Computed values

At the r2SCAN level, La2Rh3PdIn2 (P3m1) shows an unscreened Drude plasma frequency ħω_p of 3.60 eV, a minimum unscreened plasma energy over polarizations of 2.54 eV, a first (lowest) plasmon energy of 10.57 eV, a fraction of incident sunlight absorbed by an opaque specimen of 41 %, a luminous transmittance T_lum for a 10 nm thin film of 25 % and an energy width ΔE of the hyperbolic window of 0.00 eV.

At the r2SCAN level, hexagonal Sc3CoGa3Sn2 (P-62m, No. 189) shows an unscreened Drude plasma frequency ħω_p of 3.03 eV, a minimum unscreened plasma energy over polarizations of 2.79 eV, a first (lowest) plasmon energy of 14.74 eV, a fraction of incident sunlight absorbed by an opaque specimen of 48 %, a luminous transmittance T_lum for a 10 nm thin film of 19 % and an energy width ΔE of the hyperbolic window of 0.00 eV.

At the r2SCAN level, tetragonal Ti5MoGa2 (P-4m2, No. 115) shows an unscreened Drude plasma frequency ħω_p of 3.24 eV, a minimum unscreened plasma energy over polarizations of 2.94 eV, a first (lowest) plasmon energy of 17.75 eV, a localized surface plasmon resonance quality factor −ε_1/ε_2 at 633 nm of 0.16, a fraction of incident sunlight absorbed by an opaque specimen of 38 % and a luminous transmittance T_lum for a 10 nm thin film of 20 %.

At the r2SCAN level, monoclinic Ag3AlSn (P2_1/m, No. 11) shows an unscreened Drude plasma frequency ħω_p of 6.54 eV, a minimum unscreened plasma energy over polarizations of 5.02 eV, a first (lowest) plasmon energy of 10.31 eV, a localized surface plasmon resonance quality factor −ε_1/ε_2 at 633 nm of 0.84, a fraction of incident sunlight absorbed by an opaque specimen of 24 % and a luminous transmittance T_lum for a 10 nm thin film of 20 %.

At the r2SCAN level, Zr2Co3Si (P63/mmc) shows an unscreened Drude plasma frequency ħω_p of 3.16 eV, a minimum unscreened plasma energy over polarizations of 2.59 eV, a first (lowest) plasmon energy of 18.67 eV, a localized surface plasmon resonance quality factor −ε_1/ε_2 at 633 nm of 0.13, a fraction of incident sunlight absorbed by an opaque specimen of 38 % and a luminous transmittance T_lum for a 10 nm thin film of 19 %.

At the r2SCAN level, tetragonal LiSr2Pt4Ge3 (P-4m2, No. 115) shows an unscreened Drude plasma frequency ħω_p of 4.25 eV, a minimum unscreened plasma energy over polarizations of 3.46 eV, a first (lowest) plasmon energy of 13.21 eV, a localized surface plasmon resonance quality factor −ε_1/ε_2 at 633 nm of 0.63, a fraction of incident sunlight absorbed by an opaque specimen of 41 % and a luminous transmittance T_lum for a 10 nm thin film of 46 %.

At the r2SCAN level, tetragonal Ba2Zn4Ga3Ge (P-4m2, No. 115) shows an unscreened Drude plasma frequency ħω_p of 4.60 eV, a minimum unscreened plasma energy over polarizations of 3.28 eV, a first (lowest) plasmon energy of 11.51 eV, a localized surface plasmon resonance quality factor −ε_1/ε_2 at 633 nm of 0.07, a fraction of incident sunlight absorbed by an opaque specimen of 39 % and a luminous transmittance T_lum for a 10 nm thin film of 27 %.

At the r2SCAN level, rhombohedral LiMgHf2Rh4 (R-3m, No. 166) shows an unscreened Drude plasma frequency ħω_p of 4.75 eV, a first (lowest) plasmon energy of 10.74 eV, a localized surface plasmon resonance quality factor −ε_1/ε_2 at 633 nm of 0.61, a fraction of incident sunlight absorbed by an opaque specimen of 39 %, a luminous transmittance T_lum for a 10 nm thin film of 43 % and an energy width ΔE of the hyperbolic window of 0.00 eV.

At the r2SCAN level, cubic Zr2Mo (Fd-3m, No. 227) shows an unscreened Drude plasma frequency ħω_p of 2.20 eV, a first (lowest) plasmon energy of 18.94 eV, a localized surface plasmon resonance quality factor −ε_1/ε_2 at 633 nm of 0.27, a fraction of incident sunlight absorbed by an opaque specimen of 34 %, a luminous transmittance T_lum for a 10 nm thin film of 15 % and a ⟨ε_2^inter⟩ (800–2500 nm) of 60.

At the r²SCAN+rVV10 level, monoclinic ordered Sn3PSe1.5S0.5 (C2/m, No. 12) shows an unscreened Drude plasma frequency ħω_p of 4.21 eV, a minimum unscreened plasma energy over polarizations of 3.66 eV, a first (lowest) plasmon energy of 16.02 eV, a fraction of incident sunlight absorbed by an opaque specimen of 41 %, a luminous transmittance T_lum for a 10 nm thin film of 8 % and an energy width ΔE of the hyperbolic window of 0.00 eV.

At the r2SCAN level, Cr3AsN (I4/mcm) shows an unscreened Drude plasma frequency ħω_p of 3.83 eV, a minimum unscreened plasma energy over polarizations of 3.64 eV, a fraction of incident sunlight absorbed by an opaque specimen of 47 %, a luminous transmittance T_lum for a 10 nm thin film of 25 % and a ⟨ε_2^inter⟩ (800–2500 nm) of 26.

At the r2SCAN level, tetragonal La5Ni2Te (I4/mcm, No. 140) shows an unscreened Drude plasma frequency ħω_p of 2.15 eV, a minimum unscreened plasma energy over polarizations of 2.05 eV, a first (lowest) plasmon energy of 10.98 eV, a localized surface plasmon resonance quality factor −ε_1/ε_2 at 633 nm of 0.08, a fraction of incident sunlight absorbed by an opaque specimen of 41 % and a luminous transmittance T_lum for a 10 nm thin film of 29 %.

At the r2SCAN level, BaCu3Ga (Imma) shows an unscreened Drude plasma frequency ħω_p of 3.39 eV, a minimum unscreened plasma energy over polarizations of 3.15 eV, a first (lowest) plasmon energy of 10.81 eV, a localized surface plasmon resonance quality factor −ε_1/ε_2 at 633 nm of 0.44, a fraction of incident sunlight absorbed by an opaque specimen of 37 % and a luminous transmittance T_lum for a 10 nm thin film of 34 %.

According to r2SCAN, In3Ga8Sn (P3m1) has an unscreened Drude plasma frequency ħω_p of 8.40 eV, a minimum unscreened plasma energy over polarizations of 7.77 eV, a first (lowest) plasmon energy of 12.70 eV, a localized surface plasmon resonance quality factor −ε_1/ε_2 at 633 nm of 3.2, a fraction of incident sunlight absorbed by an opaque specimen of 8 % and a luminous transmittance T_lum for a 10 nm thin film of 10 %.

According to r2SCAN, monoclinic PtZn2Ga (C2/m, No. 12) has an unscreened Drude plasma frequency ħω_p of 5.77 eV, a minimum unscreened plasma energy over polarizations of 4.55 eV, a first (lowest) plasmon energy of 14.35 eV, a fraction of incident sunlight absorbed by an opaque specimen of 41 %, a luminous transmittance T_lum for a 10 nm thin film of 23 % and an energy width ΔE of the hyperbolic window of 0.00 eV.

At the r2SCAN level, tetragonal FeNi2Pt (P4/mmm, No. 123) shows an unscreened Drude plasma frequency ħω_p of 5.86 eV, a localized surface plasmon resonance quality factor −ε_1/ε_2 at 633 nm of 0.28, a fraction of incident sunlight absorbed by an opaque specimen of 32 %, a luminous transmittance T_lum for a 10 nm thin film of 13 %, an energy width ΔE of the hyperbolic window of 0.00 eV and a ⟨ε_2^inter⟩ (800–2500 nm) of 40.